trinickel phosphide [Pnma] by r²SCAN → field gradient Vzz (P) 2.62 ×10²¹ V/m², field gradient's asymmetry (P) 0.30
TiSnO4 [Cmmm] by r²SCAN → field gradient Vzz (Ti) 2.92 ×10²¹ V/m², field gradient's asymmetry (Ti) 0.25, quadrupole coupling size (Ti) 17.4 MHz, highest NQR line (Ti) 3.71 MHz, field gradient Vzz (Sn) -5.36 ×10²¹ V/m², field gradient's asymmetry (Sn) 0.45
YMgRu [P2_1/c] by r²SCAN → field gradient Vzz (Ru) 4.34 ×10²¹ V/m², field gradient's asymmetry (Ru) 0.37, quadrupole coupling size (Ru) 48.2 MHz, highest NQR line (Ru) 14.1 MHz
Ca(XeF2)4(AsF6)2 [P21] by r2SCAN+rVV10 → field gradient Vzz (Ca) -0.88 ×10²¹ V/m², field gradient's asymmetry (Ca) 0.67, quadrupole coupling size (Ca) 0.864 MHz, highest NQR line (Ca) 0.176 MHz